Q: What does DFT-PBEsol give for cubic Rb3TeH (space group #221)?
A: The bulk modulus is 15 GPa.

Task: estimate the LAK result for cubic MgYInCu (space group #216).
Answer: volume 22 Å³/atom

Q: What does DFT-PBEsol give for triclinic Mg3HgZn2S2Se4 (space group #1)?
A: The mean electronic relative permittivity is 6.165 and the long-wavelength refractive index (mean over directions) is 2.483.

Q: What does DFT-r2SCAN give for orthorhombic AlBAsSb (space group #25) (+4.5% uniaxial strain along [001], other dimensions held)?
A: The density of states within about 0.2 eV of the Fermi level is 0.060 states/eV per atom, the energy relative to the unstrained cell is 20.34 meV/atom and the uniaxial stress, positive in tension is 6.790 GPa.